Computed values

Calculations on the gas-phase dissociation SiMeBr3 → SiBr3 + CH3 with PBE0-D3(BJ)//ωB97X-D3(BJ) (remark: not checked against measurements) yield a bond cleavage energy at 0 K of 3.69 eV.